First-principles data

crystal, method, remark, ρ [g/cm3]
amorphous Nb58Ti27Ga15 oxide, r2SCAN+rVV10, a learned potential made the glass, 4.36